Computed values

[PBEsol] Pb3SeTe2 (Pmmn) (remark: doubtful): hole eff. mass (directional harmonic avg.) = 0.107 m_0
[optB88-vdW] orthorhombic Al₂PoTe₂ (Imm2) (remark: without LO-TO splitting): highest optical phonon frequency at Γ = 322 cm-1
[SevenNet-0 (machine-learned potential)] triclinic CdHg₂S₄Zn (P1): K0 = 53 GPa
[PBEsol] ScMnSe3 (Pnma): mean atomic volume = 19.8 Å^3/atom
[PET-OMat-S (machine-learned potential)] rhombohedral Co₄RhTi₃ (R-3m): E_form = -0.39 eV per atom
[HSE06] Ba2SrI6 (P-62m): calculated electronic band gap = 3.81 eV
[PBE0] trigonal Hg₆S₄SeTe (P3m1), under uniaxial strain of -3% in the [11-20] direction, other dimensions fixed (remark: doubtful): calculated smallest valence-to-conduction band gap at the same k-point = 0.777 eV
[HSE06] Ba2SrIn2As4 (C2/m), +0.8% biaxial strain in the (001) plane: calculated electronic band gap = 0.73 eV